DFT results

At the vdW-DF-cx level, cubic AgTeF₆ in Fm3̄m, No. 225 ((111)-plane biaxial strain: +2.4%) shows an average volume per atom of 20.4 Å³ per atom.
According to PET-OMat-S (machine-learned potential), orthorhombic Cu₂NiSc₃ in Cmmm, No. 65 ((001)-plane biaxial strain: +1.5%) has an E(ε) − E(0) of 2.652 meV atom⁻¹ and a mean biaxial stress (tension positive) of 1.737 GPa.
At the DFT (LDA) level, tetragonal Ni₂Nb₃ in I4/mmm, No. 139 (constrained to the Nb₃Pd₂ lattice) shows a N(E) within ~0.2 eV of EF of 1.070 states/eV per atom.
At the SCAN level, ZnSnBr6 in R-3 (remark: doubtful: it includes the strain energy of another functional's geometry) shows a formation energy of -0.84 eV per atom.
At the RPA@r2SCAN level, LiBaIrH6 in F-43m shows a formation energy of -0.49 eV per atom.
At the MACE-MPA-0 (machine-learned potential) level, tetragonal CuRu₂Mo in I4/mmm, No. 139 shows a GH of 73.92 GPa, a Hill Young's modulus EH of 202.2 GPa, a C11 of 311.4 GPa, a C12 of 191.0 GPa, a C13 of 254.1 GPa and a C33 of 318.1 GPa.
According to DFT (LDA), RbNaS in P4/nmm (+0.5% uniaxial strain along [001]) has a calculated lowest direct bandgap of 2.442 eV.
According to HISS, Hf4Nb4NiPd3 in I4mm has a N(E) within ~0.4 eV of EF of 0.616 states/eV per atom.
At the PET-OMAD-S (machine-learned potential) level, tetragonal Al₂CdO₄ in P4̄2m, No. 111 shows a GH of 36.83 GPa, a Hill Young's modulus EH of 99.43 GPa, a C11 of 125.6 GPa, a C12 of 100.1 GPa, a C13 of 81.65 GPa and a C33 of 238.8 GPa.
At the MACE-MPA-0 (machine-learned potential) level, PtPdSi4 in P4/mmm (at 5 GPa) shows an average volume per atom of 15.9 Å³ per atom.
According to DFT-PBEsol, monoclinic CdAgCuGeS₂Te₂ in C2, No. 5 has a compression modulus of 57 GPa.
According to SevenNet-l3i5 (machine-learned potential), tetragonal AlScSi in I4₁md, No. 109 has a lowest q = 0 optical phonon frequency ν_opt (minus sign if imaginary) of 55.44 cm^-1.